Computed values

Calculations on Sc4ZnC2Pb (space group P-6m2) with LAK (remark: doubtful: it includes the strain energy of another functional's geometry) yield a formation energy per atom of -0.51 eV per atom.

With HSEsol, we obtain for Zr4FeN2 (space group Cmcm) (NSP calculation) a theoretical band gap E_g of 0.00 eV.

Calculations on Cd4Bi2O (space group I4/mmm) with DFT-PBEsol yield a theoretical band gap E_g of 0.00 eV.

With DFT-r2SCAN, we obtain for ZnTa2O6 (space group C2) (-1.2% (001) biaxial strain) a distance from oxygen to the furthest atom in its first coordination sphere of 2.171 Å and a strain along the (001) plane normal of 1.138 %.

Calculations on Cu3AuPd6 (space group C2) with DFT-r2SCAN yield a ⟨d_NN⟩ (Pd site, 12-fold coordination) of 2.728 Å.

With DFT-PBEsol, we obtain for ordered In0.25Al0.75P (space group Fmmm) (using the InAl3As4 cell parameters) a mean NN distance of 2.624 Å and a ⟨d_NN⟩ (P site, 6-fold coordination) of 2.688 Å.

Calculations on CClN (space group Pmmn) (at 3 GPa) with PET-OMat-S+D3(BJ) (machine-learned potential) yield a lowest optical phonon frequency at Γ (imaginary shown as negative) of 92.47 cm-1.

With DFT-PBEsol, we obtain for Cd2GeO4 (space group Pbam) a lowest optical phonon frequency at Γ (imaginary shown as negative) of 78.78 cm-1.